| formula | symmetry | system | functional | remark | result |
|---|---|---|---|---|---|
| underdense amorphous InGaZnO4 of density 5.53 g/cm³ | - | Ga atom (bonded to 4 O; 3.51 Å from the defect) at interstitial H (charge -1; as a hydroxyl; nearest metals Zn at 2.4 Å, Ga at 2.5 Å, In at 2.5 Å, In at 2.8 Å and Ga at 3.2 Å) | LAK on r2SCAN geometries | such values missed their lab check; a learned potential made the glass; metals trap two of the electrons, and in HSE06 such forms are almost never as stable as charge +1; includes a lasting rearrangement of the glass | ⁷¹Ga quadrupolar coupling constant C_Q -11.0 MHz |
| amorphous In-Ga-Zn-O (In:Ga:Zn = 2:1:1) | - | 18 Ga atoms, defect-free, melt-quenched sample 7 | r2SCAN meta-GGA | such values missed their lab check; a learned potential made the glass | average magnitude of the ⁷¹Ga quadrupole coupling constant C_Q over all Ga atoms 17.1 MHz; mean absolute value of C_Q (eQV_zz/h) for ⁷¹Ga in the 15 GaO4 units 17.6 MHz; mean absolute value of C_Q (eQV_zz/h) for ⁷¹Ga in the 3 GaO5 units 14.8 MHz |
| clean Mo(110) surface | - | reaction ZnEt2 → ZnEt* + Et* (ZnEt2 = diethylzinc) at a full inhibitor layer of (dimethylamino)trimethylsilane (bound by SiMe3(NMe2) → SiC5H14N* + ½ H2; 2.0 per nm²), in-plane cell area 1.54 nm² | rev-vdW-DF2//r2SCAN+rVV10 | not checked against measurements; a lower path may exist; from a constrained structure, not a true saddle; the inhibitors move aside, over an unknown barrier; the top may be a constrained point on the way into the layer | transition-state energy referenced to the reactants at infinite separation -0.06 eV; increase in TS energy caused by the inhibitor, relative to the uninhibited surface, each at its best site 1.60 eV |
| wurtzite gallium nitride | P63mc, no. 186 | boron–vacancy complex (B_Ga–V_Ga), charge -2, spin 1/2, about C1 symmetry, nucleus: Ga with 4 N at 1.92 to 2.00 Å, 3.26 Å from the atom with the most spin | PBEsol on HSE06 geometries | - | e²qQ/h for ⁶⁹Ga -7.14 MHz; integrated spin magnetization in the atom's Voronoi volume -0.001 electrons |
| P42/nmc-phase HfO2 (tetragonal) | - | film constrained in plane to the (101) net of the polar phase, biaxially strained by -1%, in its own energetically favored orientation | HSE06 on r2SCAN+rVV10 geometries | not checked against measurements | highest occupied level relative to that of the polar Pca2_1 film, aligned at the anions -0.12 eV; ΔEC relative to the polar Pca21 film (aligned at the anions) 0.08 eV |
| TiF4 adsorbed on hydroxylated monoclinic ZrO2(-111), with 4.5 bridging OH per nm² | - | coverage 0.75 per nm², intact | HSE06-D3//r2SCAN+rVV10 | not checked against measurements; a bond of the surface opens | adsorption energy (negative if bound) -3.23 eV |
| W(110)/a-Al2O3/W(110) MIM structure with 6.2 added oxygen atoms per nm² | - | Al atom (bonded to 5 O at 1.82 to 2.02 Å; 4.6 Å into the amorphous Al2O3 from the electrode's outer plane) in a stack | r2SCAN ΔSCF | atoms' shifts narrowly missed their lab check; one small model of the interface; the stack has a lower, rebuilt form; the shift's zero is unsure by a few tenths of an eV; the frozen core made Al's shifts 12% off in test molecules | Al 2p BE shift (reference: mean peak position in amorphous Al2O3, 3–5.5 Å from the metal) 0.56 eV |
| amorphous In-Ga-Zn-O (In:Ga:Zn = 2:3:1) | - | Ga atom (bonded to 5 O; 2.78 Å from the defect) at interstitial H (charge +1; as a hydroxyl; nearest metals Ga at 2.4 Å, Ga at 2.5 Å, Ga at 2.8 Å, Ga at 2.8 Å and In at 3.2 Å) | r2SCAN meta-GGA | such values missed their lab check; a learned potential made the glass | ⁷¹Ga quadrupolar coupling constant C_Q 13.4 MHz; quadrupole asymmetry parameter η 0.56 |